Simulation summary

dissociation of adsorbed CH<sub>3</sub>OH into adsorbed CH<sub>2</sub>OH and H on CH<sub>2</sub>CHCH<sub>2</sub>-precovered Mo(321) (2.7 CH<sub>2</sub>CHCH<sub>2</sub> per nm²), 1.11 nm² cell by rev-vdW-DF2 (remark: this method missed its lab check on clean surfaces' barriers; the layer rearranges into a higher form than its reference, and a lower one may exist) → activation barrier relative to the adsorbed reactant 0.69 eV, reverse activation barrier from the separately adsorbed products 1.25 eV, coverage-induced shift of the transition-state energy from its clean-surface value, both relative to the gas phase 0.32 eV
the reaction SiHF2* → SiHF* + F* on Ir(100) by RPBE//rev-vdW-DF2 (remark: only an estimate, as no saddle converged; further bonds break past the saddle) → activation barrier relative to the adsorbed reactant 0.87 eV
the reaction RuO4* → RuO3* + O* on Ru(0001) precovered with 5.9 CH3 per nm², 1.02 nm² cell by RPBE//rev-vdW-DF2 (remark: an adsorbed state may be short-lived; it may split as it lands; the top lies below the separated reactants or products) → activation barrier relative to the adsorbed reactant -0.07 eV
reaction Al(CH<sub>3</sub>)<sub>2</sub>ClI* → Al(CH<sub>3</sub>)ClI* + CH<sub>3</sub>* on Al/Cu-terminated η2-CuAl(001) (axes b < c < a) by RPBE//rev-vdW-DF2 → activation barrier relative to the adsorbed reactant 1.00 eV
Rh(CH<sub>3</sub>C(O)CHC(CH<sub>2</sub>)O)(CO)<sub>2</sub>* → Rh(CO)<sub>2</sub>* + CH<sub>3</sub>C(O)CHC(CH<sub>2</sub>)O* on Rh(100) by optB88-vdW//rev-vdW-DF2 (remark: the same calculation in rev-vdW-DF2 missed its lab check) → activation barrier relative to the adsorbed reactant 0.41 eV
Si<sub>3</sub>H<sub>8</sub>(ads) → SiH<sub>3</sub>SiHSiH<sub>3</sub>(ads) + H(ads) on Mo<sub>3</sub>Si(110) (Si termination, Si precoverage 8.9 nm⁻²), 1.35 nm² cell by optB88-vdW//rev-vdW-DF2 (remark: the same calculation in rev-vdW-DF2 missed its lab check on clean surfaces' barriers; the barrier may be too low, as DFT didn't follow the whole path) → activation barrier relative to the adsorbed reactant 0.45 eV, reverse activation barrier from the separately adsorbed products 1.36 eV, transition-state energy relative to the gas-phase reactant -0.26 eV
cyclo[CH(SiI<sub>2</sub>)CHCHCHCH](ads) → cyclo[CH(SiI)CHCHCHCH](ads) + I(ads) on Ni/Si-terminated NiSi(010), axes ordered b < a < c by rev-vdW-DF2 (remark: this method missed its lab check; a bond is so stretched that an adsorbate may be little more than its pieces) → activation barrier relative to the adsorbed reactant 0.10 eV
reaction Ru(tmm)(CO)3* → Ru(tmm)(CO)2* + CO* on Al-terminated RuAl(100) precovered with 1.9 tmm per nm², 1.61 nm² cell, tmm: trimethylenemethane by r²SCAN+rVV10//rev-vdW-DF2 (remark: the same calculation in rev-vdW-DF2 missed its lab check on clean surfaces' barriers) → activation barrier relative to the adsorbed reactant 0.31 eV, transition-state energy relative to the gas-phase reactant -1.37 eV